Calculated properties

Within r²SCAN, ScZr2Ti2Os5 (#123) is found to have a volume of 16 Å³/atom. the cubic Rh(110)/cubic Ir(110) interface, coincidence cell 2 was studied in r2SCAN+rVV10, where its separation work equals 6.75 J/m², its minimum distance across the interface d_min equals 2.70 Å and its work function difference (film minus the substrate) equals -0.518 eV. Y2O2(O2) (#157) was studied in r²SCAN, where its ΔEf equals -3.2 eV atom⁻¹. YRh6Ge4 (P-6m2) was studied in r²SCAN, where its shear modulus G equals 83 GPa and its elastic modulus (E) equals 218 GPa. the cubic SrF2(110)/cubic Rb2TeCl6(110) heterointerface, coincidence cell 2 was studied in r2SCAN+rVV10 with HSE06 band edges, where its valence band offset of the film with respect to the substrate equals -2.53 eV and its conduction band offset of the film with respect to the substrate equals 3.46 eV. the orthorhombic YGe(001)/cubic K2S(110) interface was studied in r2SCAN+rVV10 (remark: this method failed a lab check: work of separation), where its separation work equals 0.906 J/m². Within r2SCAN+rVV10 with HSE06 band edges, a film of orthorhombic TaB(010) on cubic BeTe(110) (remark: this method failed a lab check: a barrier's change between two metals on one substrate) is found to have an n-type barrier height of 1.47 eV and a p-type barrier height of 0.913 eV. monolayer MoSi2N4 on HfSiS was studied in r2SCAN+rVV10 with HSE06 band edges (remark: this method failed a lab check: a barrier's change between two contacts, against spectra), where its n-type barrier height equals 1.18 eV and its p-type barrier height equals 1.20 eV. a film of hexagonal Pm(0001) on cubic CaO(100) was studied in r2SCAN+rVV10 with HSE06 band edges (remark: this method failed a lab check: a barrier's change between two metals on one substrate; 4f levels left out), where its n-type barrier height equals 0.988 eV and its p-type barrier height equals 4.32 eV. the cubic K2O(111)/orthorhombic InS(010) heterointerface was studied in r2SCAN+rVV10 with HSE06 band edges, where its valence band offset of the film with respect to the substrate equals 1.16 eV and its conduction band offset of the film with respect to the substrate equals 2.49 eV. a BaLa gate electrode on HfSiO4 was studied in r2SCAN with HSE06 band edges (remark: a learned potential made the glass; doubtful), where its p-type barrier height equals 5.22 eV. Within r²SCAN, YHfZr7Al3 (#65) is found to have a total magnetic moment per atom of 0.0 μB/atom. Within r2SCAN+rVV10, the TiO2(110) [P42/mnm]/orthorhombic BaZnF4(010) interface is found to have a separation work of 0.456 J/m², a minimum distance across the interface d_min of 1.91 Å and an interface dipole of 0.686 eV. Within r²SCAN, T2-Ta5SiB2(102) is found to have a WF of 4.2 eV. Within r2SCAN+rVV10 with HSE06 band edges, the VN(100)/WSSe monolayer (Se side down) contact (remark: this method failed a lab check: a barrier's change between two contacts, against spectra) is found to have an n-type barrier height of 0.565 eV and a p-type barrier height of 1.36 eV. P63/m Si3N4(10-10) on Fd-3m Ge(110) was studied in r2SCAN+rVV10 with HSE06 band edges, where its valence band offset of the film with respect to the substrate equals -2.14 eV and its conduction band offset of the film with respect to the substrate equals 2.98 eV. AcCoSi (#198) was studied in r²SCAN, where its calculated Eg equals 0.0 eV. Within r²SCAN, TiTa3Fe4Sb4 (P-43m) is found to have a volume of 17 Å³/atom. Pmn21 WTe2(001) on Fm-3m MgO(100) was studied in r2SCAN+rVV10 (remark: this method failed a lab check: work of separation), where its separation work equals 0.379 J/m². Within r2SCAN+rVV10, Pnma BaCO3(001) on Pmc21 AlInN2(010) [wurtzite (10-10)] is found to have a separation work of 1.24 J/m², a minimum distance across the interface d_min of 2.26 Å and an interface dipole of -3.10 eV. Within r2SCAN+rVV10 with HSE06 band edges, Bi2Te2Se/antimonene bilayer (remark: unreliable, as it has next to no gap) is found to have a conduction band offset of the top layer with respect to the bottom layer of -1.51 eV. Within r²SCAN, SrThN2 (#166) is found to have a calculated Eg of 1.2 eV. MoTeS/MoS2 bilayer was studied in r2SCAN+rVV10 with HSE06 band edges (remark: this method failed a lab check: barrier for holes), where its valence band offset of the bottom layer with respect to the top layer equals -0.0142 eV. Within r²SCAN, Ta4Ga2N(102) (#123) is found to have a WF of 3.9 eV.